LDA predicts that BiAg5 (R32, no. 155) has an average DOS within approximately ±0.4 eV of the Fermi level of 0.299 states/eV per atom.
PBEsol predicts that the point defect Co_Ni in Al3CuNi (P3m1, no. 156) (25% Co-doped) has an average DOS within approximately ±0.4 eV of the Fermi level of 0.241 states/eV per atom.
HSEsol predicts that Y2Nb2N4SeS (P-6m2) has a computed E_LUMO − E_HOMO of 0.087 eV.
PBE+D3 predicts that the (010) surface of MgZnO2 (Cm) (4.9 Å film) has an electron affinity of 3.56 eV.